Formula  Space group  Theory  Gap of the paramagnet by DMFT on the frontier bands [eV]  Lasting local moment by DMFT on the frontier bands [μB]
monoclinic Ga₄VO₈  No. 12  r2SCAN+DMFT on the frontier bands at 600 K, paramagnetic  2.62  1